{"formula": "RuNiAl2", "sg": "P4/mmm", "xc": "HSE12", "single-crystal elastic constant C13 [GPa]": 106.2, "single-crystal elastic constant C33 [GPa]": 370.6, "single-crystal elastic constant C44 [GPa]": 110.8, "Poisson's ratio from the Hill-averaged bulk and shear moduli": 0.246, "aggregate compressional wave velocity V_P [km s⁻¹]": 7.061, "polycrystalline transverse sound velocity [km s⁻¹]": 4.099}